Simulation summary

| Crystal | Case | Theory | Remark | Mixing energy relative to isostructural BiSbSeTe₂ and BiAsSeTe₂ sheets [meV atom⁻¹] |
|---|---|---|---|---|
| Bi₃Sb₂AsSe₃Te₆ | 2D form | HSEsol | doubtful: it includes the strain energy of another functional's geometry | 9.875 |